Computed values

Within r2SCAN+rVV10//rev-vdW-DF2, the reaction Ru(acac)3(g) + 8 O3(g) → Ru(s) + 15 CO2(g) + 21/2 H2(g) (acac: acetylacetonate) (remark: this method missed its lab check, putting depositions too far uphill) is found to have a ZPE-uncorrected reaction energy (electronic energies only) of -58.11 eV, a thermodynamic driving force as ΔG of reaction at 200 °C, each gas at 1 bar of -69.84 eV, a thermodynamic driving force as ΔG of reaction at 300 °C, each gas at 1 bar of -71.92 eV and a thermodynamic driving force as ΔG of reaction at 400 °C, each gas at 1 bar of -74.02 eV.
Within rev-vdW-DF2, the reaction of MoF5 vapor with 5 equiv of SiH(CH3)3 gas yielding solid molybdenum, 5 equiv of SiF(CH3)3 gas and 5/2 equiv of H2 gas (remark: this method missed its lab check, putting depositions too far uphill) is found to have a ZPE-uncorrected reaction energy (electronic energies only) of -6.32 eV, a thermodynamic driving force as ΔG of reaction at 200 °C, each gas at 1 bar of -6.94 eV, a thermodynamic driving force as ΔG of reaction at 300 °C, each gas at 1 bar of -7.05 eV and a thermodynamic driving force as ΔG of reaction at 400 °C, each gas at 1 bar of -7.17 eV.